[PBEsol ΔSCF on r2SCAN+rVV10 geometries] bare Cu(111), surface Cu atom (bonded to H and 9 Cu; level with the adsorbate-free surface's top heavy atom; one of 3 alike) beside reacted GeH4 (split into GeH3 (on Cu) and H (on Cu)), coverage 1.14 per nm² (remark: its lab check passed, but had no case like this; other products may be lower): copper 2p3/2 electron binding energy below the Fermi level after calibration against a single experimental peak = 932.71 eV, Cu 2p3/2 BE shift from the substrate signal = -0.10 eV